Computed values

formula & symmetry & theory & result \\
\hline
Ba3SeS2 & C2/c & r2SCAN+rVV10 & electron effective mass m* 0.44 m0 \\
Ti2RuIr & P4/mmm & DFT (r2SCAN) & modulus of rigidity 95.9 GPa; elastic modulus 254 GPa; Poisson's coefficient ν 0.32; density 11 g/cm^3; K 236 GPa; elastic anisotropy (universal index) 0.21 \\